clean Si(001)-(2×1) apart from the reaction site, reaction BH2* → BH* + H* (decomposition of an adsorbed fragment; the group's H moves to a surface Si atom that is three or more bonds from its site, and its B atom bonds to a surface Si atom that is two bonds from its site) at neighbouring atoms of two dimers in one row (Si-BH2 and Si-H), 2.36 nm² slab cell / r2SCAN+rVV10 (remark: a state with two lone dangling bonds may have a lower, spin-polarized form; the reference surface isn't in its lowest form; the surface rearranged as it relaxed) / zero-point vibrational energy (ZPVE) correction to the reaction energy: 0.01 eV